First-principles data

r2SCAN run on ZrN [Fm-3m, No. 225], freestanding nanowire (growth direction [100], diameter 0.45 nm), modeled as a periodic Zr3N3 cell of 6 atoms finished: broken-bond fraction of the ideal bulk-truncated structure (bulk bonds ≤ 2.75 Å) = 44 %, fraction of undercoordinated atoms in the ideal bulk-cut structure = 100 %
r2SCAN run on Os2Al3 [I4/mmm, No. 139], freestanding nanowire (growth direction [100], diameter 1.06 nm), modeled as a periodic Al12Os8 cell of 20 atoms finished: broken-bond fraction of the ideal bulk-truncated structure (bulk bonds ≤ 3.2 Å) = 24 %, fraction of undercoordinated atoms in the ideal bulk-cut structure = 80 %